DFT results

Ag$_3$NbTe$_2$Se$_2$ in Cmm2, 300 K | r²SCAN+rVV10 | lattice thermal conductivity along the a axis within a single 100 nm grain: 1.1 W/(m K) | intragranular κ$_{lat}$ along the b axis (grain size 100 nm): 1.2 W/(m K) | κ$_L$ along c in a single 100 nm grain: 1.2 W/(m K)
Suzuki-type Na$_6$MnCl$_8$ | r²SCAN+U | heat of formation: -2.00 eV atom⁻¹
vanadium oxide V$_2$O$_5$ in C2/m | r2SCAN | clamped-ion dielectric permittivity ε(∞): 5.04 | ionic contribution to the dielectric constant: 11.0 | refraction index: 2.25 | Δn: 0.497 | normal-incidence reflectivity from ε$_∞$: 0.147 | high-frequency polarizability α$_∞$: 12.2 Å³ per formula unit; vs lab value: V2O5 (Pmmn): electronic permittivity = 4, refractive index = 2.42
barium aluminum phosphide Ba$_3$Al$_2$P$_4$ in Pnma | r²SCAN+rVV10 | % change in a per 1% change in cell volume: 0.35 | per cent change in b-axis length for a unit-cell volume change of 1 per cent: 0.37 | % change in c per 1% change in cell volume: 0.28
MgCr2F12 in P-1 | r²SCAN+U+rVV10 | phonon contribution to the Helmholtz free energy (T = 50 K): 63 meV atom⁻¹ | phonon contribution to the Helmholtz free energy (T = 100 K): 61 meV atom⁻¹ | phonon contribution to the Helmholtz free energy (T = 200 K): 49 meV atom⁻¹ | phonon contribution to the Helmholtz free energy (T = 298 K): 31 meV atom⁻¹ | phonon contribution to the Helmholtz free energy (T = 600 K): -64 meV atom⁻¹ | phonon contribution to the Helmholtz free energy (T = 1000 K): -244 meV atom⁻¹
thulium copper germanide TmCuGe in P6$_3$/mmc | HSE06 | intrinsic electron or hole concentration at room temperature: 9.4e+20 per cm³ | intrinsic electron or hole concentration at 600 K: 9.9e+20 per cm³ | intrinsic electron or hole concentration at 900 K: 1.1e+21 per cm³
LaOTeSe$_2$ in P4/nmm | r2SCAN | calculated fundamental gap including spin–orbit effects: 0.00 eV
silver scandium aluminum telluride Ag$_2$ScAlTe$_4$ in I$\bar{4}$ | r²SCAN and r²SCAN+rVV10 (remark: signs depend on the cell's orientation) | electro-optic coefficient r$_{41}$: -6.91 pm/V | electro-optic coefficient r$_{63}$: -6.81 pm/V | electro-optic coefficient r$_{13}$: 0.85 pm/V | electro-optic coefficient r$_{51}$: 0.78 pm/V
zinc tin oxide Zn$_2$SnO$_4$ in Cmmm, 600 K | r2SCAN | lattice thermal conductivity κ$_L$ in the a direction: 5.4 W/(m K) | κ$_{lat}$ (b axis): 4.3 W/(m K) | c-axis lattice thermal conductivity: 7.9 W/(m K)
Ta2VSe2S4 in R3m | PBEsol | electron-phonon resistivity at 300 K: 180.0 μΩ·cm
strontium manganese nitride Sr$_6$MnN$_5$ in P6$_3$/mcm | r2SCAN | Sr phonon band center: 128 cm⁻¹ | Mn phonon band center: 294 cm⁻¹ | N phonon band center: 357 cm⁻¹
potassium vanadium arsenide K$_2$VAs$_2$ in Ibam | r²SCAN+rVV10 (remark: without LO-TO splitting) | maximum zone-center phonon frequency (no LO-TO splitting): 354 cm⁻¹
tetragonal Na$_3$PS$_4$ | r2SCAN | longitudinal e$_{max}$: 0.38 C m⁻² | magnitude of d$_h$: 0.0 pC/N | highest thickness coupling coefficient k_t²: 5.0 %
brownmillerite Sr$_2$ScGaO$_5$ | r2SCAN | avg. on-site spring constant k of Sr: 118 N/m | avg. on-site spring constant k of Sc: 272 N/m | avg. on-site spring constant k of Ga: 359 N/m | avg. on-site spring constant k of O: 177 N/m
yttrium gold silicide YAu$_2$Si$_2$ in I4/mmm | r2SCAN | (1/ρ)(dρ/dT) at room temperature: 0.36 % per K | electrical resistivity at 77 K: 3.3 μΩ·cm | resistivity of a 8 nm nanowire along the most favorable of the three axes at room temperature: 35 μΩ·cm | current-weighted MFP at room temperature: 10 nm | transport relaxation time τ$_{tr}$ (Drude model, 300 K): 11 fs | electronic heat conductivity λ$_e$ at room temperature by the Wiedemann–Franz–Lorenz law: 41 W/(m K)
Pb$_2$TmSbO$_6$ in R$\bar{3}$, p-type transport | HSE06 | thermoelectric power (TEP) at 900 K with doping of 1e+18 per cubic centimetre: 763 μV K⁻¹ | thermoelectric power (TEP) at 900 K with doping of 1e+19 per cubic centimetre: 564 μV K⁻¹ | thermoelectric power (TEP) at 900 K with doping of 1e+20 per cubic centimetre: 367 μV K⁻¹ | thermoelectric power (TEP) at 900 K with doping of 1e+21 per cubic centimetre: 180 μV K⁻¹
Y3Ge5 in Fdd2, Y 3d core level, reference: yttrium, in space group 194 | r2SCAN | binding energy below the Fermi energy: 156.11 eV | shift in binding energy: 0.31 eV | initial-state component of the XPS chemical shift: 0.09 eV | screening correction to the initial-state core-level shift: 0.23 eV
SrTi(BO$_3$)$_2$ in R$\bar{3}$, p-type transport | r²SCAN with spin–orbit coupling | thermoelectric power (TEP) at 600 K with doping of 1e+18 per cubic centimetre: 813 μV K⁻¹ | thermoelectric power (TEP) at 600 K with doping of 1e+19 per cubic centimetre: 614 μV K⁻¹ | thermoelectric power (TEP) at 600 K with doping of 1e+20 per cubic centimetre: 417 μV K⁻¹ | thermoelectric power (TEP) at 600 K with doping of 1e+21 per cubic centimetre: 223 μV K⁻¹
lanthanum scandium indium oxide La$_2$ScInO$_6$ in P2$_1$/c, 300 K | r2SCAN | lattice thermal conductivity along the a axis within a single 100 nm grain: 2.7 W/(m K) | intragranular κ$_{lat}$ along the b axis (grain size 100 nm): 2.5 W/(m K) | κ$_L$ along c in a single 100 nm grain: 2.7 W/(m K)
P-Cu$_2$MoS$_4$ | r²SCAN+rVV10 | Cu phonon band center: 149 cm⁻¹ | Mo phonon band center: 244 cm⁻¹ | S phonon band center: 270 cm⁻¹
BaCuScTe$_2$Se in Cmcm | r²SCAN+rVV10 and r²SCAN | electron Fröhlich coupling constant: 1.03 | electron-polaron binding energy E$_b$: 24 meV | e⁻ polaron eff. mass: 0.61 m_e | Fröhlich α (holes): 0.929 | polaron binding energy for holes: 22 meV | polaron mass for holes: 0.44 m_e
SbO$_2$F in C2/c | r2SCAN | isochoric specific heat capacity (298 K): 0.438 kJ/(kg K)
indium gallium vanadium oxide In$_2$GaVO$_6$ in R3 | r²SCAN+U | In RMS displacement per axis at 0 K: 0.033 Å | Ga RMS displacement per axis at 0 K: 0.036 Å | V RMS displacement per axis at 0 K: 0.037 Å | O RMS displacement per axis at 0 K: 0.053 Å
LiBaBS$_3$ in P2$_1$/c | r2SCAN | ω$_{max}$: 882 cm⁻¹ | highest LO phonon frequency at Γ: 882 cm⁻¹ | centroid of the phonon DOS: 279 cm⁻¹ | Debye temperature θ$_D$ from the average phonon frequency: 535 K | width of the widest forbidden frequency range between phonon bands: 332 cm⁻¹ | zero-point vibrational energy (ZPVE): 51.8 meV atom⁻¹